We ran LDA on r²SCAN+rVV10 geometries on a free-standing (111) slab of polar orthorhombic (Pca21) ZrO2 with 6 cation layers ([001] polar axis, 1×2 in-plane cell, 2 OH⁻ per 92 Å² cell bound to the positive side, each balanced by one H⁺ bound to the negative side) (remark: not checked against measurements; sensitive to the arrangement of H) and found that its vacuum level at the polarization's positive face minus that at its negative face is 0.22 eV. When a free-standing (011) slab of polar orthorhombic (Pca21) Hf0.5Zr0.5O2 with 4 cation layers (polarization along the c axis, alternating Hf/Zr layers, OH⁻ added to the positive side and H⁺ to the negative side, 1 of each per 37 Å² surface cell) is calculated with HSE06 on r²SCAN+rVV10 geometries (remark: not checked against measurements; sensitive to the arrangement of H), the vacuum level at the polarization's positive face minus that at its negative face is 1.27 eV and the change in ionisation energy from the bare film (from the bulk band edge, mean of both faces) is 0.24 eV.